Calculated properties

tetradymite Bi2Te2S
functional: r²SCAN+rVV10
enthalpy of formation: -0.34 eV/atom

Pb2PaO4Cl (P4/mmm, #123)
functional: r2SCAN meta-GGA
enthalpy of formation: -2.51 eV/atom

CuAuS (Cmcm)
functional: HSE06 hybrid DFT
enthalpy of formation: -0.12 eV/atom

Pa2PbC (P63/mmc)
functional: r2SCAN meta-GGA
enthalpy of formation: -0.39 eV/atom

Cd2PI (Pna21)
functional: r2SCAN meta-GGA
enthalpy of formation: -0.40 eV/atom

InTe (R-3m, #166)
functional: DFT (PBE)
enthalpy of formation: -0.19 eV/atom
measured: InTe (I4/mcm): formation enthalpy = -17.2 kcal/mol (298 K)

NaSH (P21/m, #11)
functional: r²SCAN+rVV10
enthalpy of formation: -0.83 eV/atom
measured: NaSH (II, R-3m): formation enthalpy = -56.5 kcal/mol

Na2LiSbSe3 (P212121)
functional: r²SCAN+rVV10
enthalpy of formation: -0.98 eV/atom

AgGaSeS (Pmm2, #25)
functional: HSE06 hybrid DFT
enthalpy of formation: -0.57 eV/atom

NaZr2Te3 (R3m)
functional: DFT (PBEsol)
enthalpy of formation: -0.96 eV/atom

Rb2TaNbO6 (Ima2, #46)
functional: r2SCAN meta-GGA
enthalpy of formation: -2.77 eV/atom

LiCa2PtN2 (Pmmm, #47)
functional: DFT (PBEsol)
enthalpy of formation: -0.74 eV/atom